Calculated properties

RPBE gives silicon substituted for tantalum at the (11-21) twin boundary in WC-structured TaN (1 solute atom per 0.66 nm²) (remark: not checked against measurements) a Rice-Wang embrittlement energy per solute atom, signed negative for embrittlers and positive for cohesion enhancers, solute at its lowest-energy site on either fracture surface of -2.46 eV. HSE06 ΔSCF on r2SCAN+rVV10 geometries predicts that a C atom (in C12H29N3Ta; bonded to 2 H, N and C; one of 4 alike) of the adsorbed product of the step O-H* + Ta(NtBu)(NEt2)3 → O-Ta(NtBu)(NEt2)2* + HNEt2 on hydroxylated α-Al2O3(0001), with 15.3 bridging OH per nm² (coverage 0.73 per nm²) (remark: its lab check passed, but had no case like this; the product may have lower forms) has a binding energy Eb of the carbon 1s level with respect to the vacuum level of the surface without adsorbates (calibrated to one measured line) of 289.27 eV. r2SCAN+rVV10 predicts that the reaction Hf* + 4 F* + 2 H(Me2amd)(g) → Hf vacancy + HfF2(Me2amd)2(g) + 2 HF(g) (Me2amd = N,N'-dimethylacetamidinate) at a top Hf atom (originally bonded to 6 F) on HfF4(-111) (1.78 nm² cell) (remark: this method missed its lab check on which materials etch) has an overall ΔE per removed atom of 3.60 eV. DD-PBE0 on HSE06 geometries predicts that the C_{O}–Ta_{Hf} center in monoclinic HfO2 (No. 14) (charge +2, spin 1/2, on the O site with 3 Hf at a mean 2.08 Å, about C1 symmetry, nucleus: Ta with 6 O at 1.98 to 2.19 Å and 1 C at 2.05 Å, part of the defect, 2.05 Å from the atom with the most spin) has a Voronoi spin population of the atom of 0.049 electrons. PBEsol ΔSCF on HSE06 geometries gives a Zr atom (bonded to 6 O at 1.94 to 2.64 Å; 4.2 Å from the defect's centre; 4.7 Å into the amorphous Hf0.5Zr0.5O2 from the SiO2/Hf0.5Zr0.5O2 interface nearest the channel's upper face) at interstitial H (charge +1; 1.4 Å into the amorphous Hf0.5Zr0.5O2 from the SiO2/Hf0.5Zr0.5O2 interface nearest the channel's lower face) in a stack of Hf0.5Zr0.5O2/SiO2/(001) Si heterostructure (remark: atoms' shifts narrowly missed their lab check; one small model of the interface; without the defect, a final state kept from drawing electrons into an empty level; a final state kept from drawing electrons into an empty level) a ΔBE (Zr 3d, same atom, with defect minus without) of -0.22 eV, an initial-state Zr 3d binding energy shift relative to the same atom in the defect-free structure of -0.22 eV and a final-state term of ΔEB(Zr 3d) relative to the same atom in the defect-free model of 0.00 eV. r2SCAN meta-GGA predicts that Co_Ni at the Σ11 (113)[1-10] symmetric tilt grain boundary in CaF2-type NiSi2 (most stable site, solute coverage of 1 atom per 0.72 nm²) has a distance between the cobalt solute and its closest silicon neighbor of 2.30 Å, a net Bader charge of the Co solute of -0.99 e and a V_Voronoi of the Co solute of 10.7 Å^3. r2SCAN meta-GGA gives the Ca_{Al}–H_{i} center in wurtzite AlN (No. 186) (total spin moment of 0 μB in the 0 charge state and 1 μB in the -1 charge state, with a metastable structure in the -1 charge state) (remark: one charge is never the lowest (negative U); such energies were too low in their lab check) a vertical absorption energy for exciting an electron from the defect at charge -1 to the conduction band of 3.52 eV and a classical (Franck-Condon) emission energy for radiative hole capture at charge -1 of 1.38 eV. rev-vdW-DF2 gives the reaction Al(Me-amd)I* → AlI* + Me-amd* on Al-terminated Ni2Al3(10-11) (Me-amd: N,N'-dimethylacetamidinate) (remark: this method puts whole depositions too far uphill) a reaction energy relative to isolated adsorbed species, without coadsorbate interactions of 0.05 eV. rev-vdW-DF2//r2SCAN+rVV10 predicts that a rearranged configuration of a-SiO2 with free surface OH after HF adsorption at 1.4 molecules/nm² (lateral cell area of 1.45 nm²) (remark: a rebuilt layer, which a real surface needn't reach; one patch of a glass that a learned potential made) has a vacuum-level shift ΔE_vac from the unmodified surface, with the slab-interior potential as reference of 0.07 eV. r2SCAN meta-GGA gives a Ga atom (bonded to 5 O; 3.91 Å from the defect) at interstitial H (charge -1; as H on metal; nearest metals Ga at 1.6 Å, Ga at 2.1 Å, In at 2.9 Å, Ga at 3.0 Å and Ga at 3.0 Å) in non-crystalline In-Ga oxide of metal composition In:Ga = 1:5 (remark: not checked against measurements; a learned potential made the glass; usually not the lowest form at this charge; without the cell's charged background, about 0.2 eV higher per unit of positive charge; with the core hole its sign may differ) an initial-state Ga 1s core-level shift (CLS) from the mean Ga binding energy in the defect-free film of -0.26 eV and a Ga 1s binding energy shift in the initial-state approximation, relative to the same atom without the defect of -0.02 eV. r2SCAN+rVV10 gives a short-circuited RuAl(110)/ZrO2(001)/RuAl(110) capacitor with a ferroelectric Pca2_1 film (8 cation planes thick, CsCl-type RuAl strained to fit the film, abrupt single-domain model, polarization counted from cubic fluorite, polarized from bottom to top, with one O moved from the film's outermost layer into the electrode at the bottom interface, one per 80 Å², neutral cell) (remark: not checked against measurements) a net electrons gained by the bottom electrode's host atoms from the defect (QTAIM) of -0.52, a ΔNe (Bader, defect to top electrode's own atoms) of 0.19, a q_Bader of the moved O of -1.42 e and a depth of the moved O beyond the electrode's interfacial metal plane of 0.91 Å. HSE06 on r2SCAN geometries predicts that an O atom (bonded to 2 In and 2 Zn; 2.65 Å from the defect) at interstitial H (charge +1; as a hydroxyl; nearest metals Ga at 2.5 Å, Zn at 2.6 Å, Ga at 2.7 Å, In at 2.7 Å and In at 2.8 Å) in amorphous In-Ga-Zn-O (In:Ga:Zn = 1:1:2) (remark: such values missed their lab check; a learned potential made the glass; includes a lasting rearrangement of the glass) has a nuclear quadrupole coupling constant C_Q of ¹⁷O of 1.83 MHz.